Simulation summary

Sr13Si14O (space group C2/m) was studied in DFT-HSE06, where its calculated VBM–CBM gap equals 0.00 eV. Within DFT-HSE06, V5Se4S4 (space group No. 12) is found to have a calculated VBM–CBM gap of 0.64 eV. NiBe3KF9 (space group No. 188) was studied in DFT-HSE06, where its calculated VBM–CBM gap equals 6.80 eV. Within DFT-HSE06, NpLa2Na3S6 (space group No. 12) is found to have a calculated VBM–CBM gap of 2.15 eV. Within r²SCAN+U, RbK2CoO4 (space group I-42m) is found to have a calculated VBM–CBM gap of 1.35 eV. PmCeNa2S4 (space group No. 10) was studied in DFT-r2SCAN (remark: 4f levels left out), where its calculated VBM–CBM gap equals 0.70 eV. Within DFT-HSE06, CuSr2LiP2 (space group No. 187) is found to have a calculated VBM–CBM gap of 1.34 eV. Within DFT-r2SCAN, In2Pd4YBa (space group No. 187) is found to have a calculated VBM–CBM gap of 0.00 eV. Within DFT-r2SCAN, SnZnLa (space group No. 187) is found to have a calculated VBM–CBM gap of 0.00 eV. GaSiPS (space group No. 156) was studied in DFT-HSE06, where its calculated VBM–CBM gap equals 1.71 eV. Within DFT-HSE06, RbCsGeBr4 (space group No. 107) is found to have a calculated VBM–CBM gap of 1.64 eV. Within DFT-HSE06, BiAg2Ca2Sb (space group No. 6) is found to have a calculated VBM–CBM gap of 0.16 eV. Within DFT-HSE06, Sn2Au7Ag3 (space group No. 10) is found to have a calculated VBM–CBM gap of 0.00 eV. NbSnScO6 (space group No. 102) was studied in DFT-HSE06, where its calculated VBM–CBM gap equals 3.75 eV. AgSr2Cl6 (space group No. 14) was studied in DFT-HSE06, where its calculated VBM–CBM gap equals 1.48 eV. RbAgRe2O8 (space group C2/m) was studied in DFT-HSE06, where its calculated VBM–CBM gap equals 4.22 eV. Within DFT-HSE06, ordered GaTeBr0.5Cl0.5 (space group No. 8) is found to have a calculated VBM–CBM gap of 1.84 eV. KPdPuS3 (space group Cmcm) was studied in DFT-r2SCAN, where its calculated VBM–CBM gap equals 0.13 eV. CrTlP2S7 (space group No. 5) was studied in DFT-HSE06, where its calculated VBM–CBM gap equals 2.88 eV. CrSe3 (space group P21/c) was studied in DFT-HSE06, where its calculated VBM–CBM gap equals 1.54 eV. Within GW (G0W0 from r²SCAN), Sn6SiO8 (space group No. 216) is found to have a calculated VBM–CBM gap of 2.87 eV. Within DFT-HSE06, CsPTeO5 (space group No. 2) is found to have a calculated VBM–CBM gap of 5.33 eV. Within DFT-r2SCAN, Fe2Mn3 (space group No. 213) is found to have a calculated VBM–CBM gap of 0.00 eV. MnPd4Sn (space group C2/m) was studied in DFT-r2SCAN, where its calculated VBM–CBM gap equals 0.00 eV.